crystal; symmetry; theory; CBM effective mass [m_0]
ordered Sr0.5Ca0.5SnO3; Pmn21, #31; r2SCAN meta-GGA; 0.40
C13H9ClN2O2; P21, #4; r²SCAN+rVV10; 7.60
Ra2LaBiO6; R-3, #148; r2SCAN meta-GGA; 0.51
IrAsBr2; P3m1, #156; r²SCAN+rVV10; 0.50
Na2LaYO4; P2/m; r2SCAN meta-GGA; 0.73
Li3SmAs2; P-3m1; r2SCAN meta-GGA; 0.32
Y4U2O11; C2, #5; r²SCAN+U; 28.00
MnHfSb2O8; Cmmm, #65; r²SCAN+U; 0.38
Rb3MnH5; I4/mcm, #140; r2SCAN meta-GGA; 4.30
C4H6BF4LiO2; P212121, #19; r²SCAN+rVV10; 13.00
Cs2NaNdBr6; Fm-3m; r²SCAN+rVV10; 1.60
Lu2Cu2O5; Pna21; r2SCAN meta-GGA; 9.80
CsU2O4F5; Cmcm, #63; r2SCAN meta-GGA; 17.00
Cd2NiTeO6; P21/c, #14; r²SCAN+U; 0.25
C6H11N9O10; P21; r²SCAN+rVV10; 24.00
Ho2Te3; Fddd; r²SCAN+rVV10; 0.32
C13HF9N2; P-1, #2; r²SCAN+rVV10; 34.00
AgSeH; Ama2; r2SCAN meta-GGA; 0.19
Rb2Sr(TeO3)2; R-3m; r2SCAN meta-GGA; 1.90
Ba2UN3; Cmme, #67; r2SCAN meta-GGA; 1.10
Ge2IF3; C2221, #20; r²SCAN+rVV10; 0.90
Ca3CdF8; Pm-3m; r2SCAN meta-GGA; 0.60
Sn2P2O7; C2/c, #15; r²SCAN+rVV10; 2.40
SrO2; Immm, #71; r2SCAN meta-GGA; 0.69
Sr3CaNi2W2O12; P1; r²SCAN+U; 4.40
PdSe8Cl2; Pbca; r²SCAN+rVV10; 1.30
Cs3DyEr2Se6; C2/m, #12; r²SCAN+rVV10; 0.45
C7H14Br2O3; Pmn21, #31; r²SCAN+rVV10; 1.80
CsLiSbCl6; P312, #149; r²SCAN+rVV10; 10.00
LaOSe; Cmce, #64; r2SCAN meta-GGA; 0.52
CaSO4; Pmn21; r2SCAN meta-GGA; 0.52
CuMg30MnO32; P4/mmm, #123; r²SCAN+U; 0.99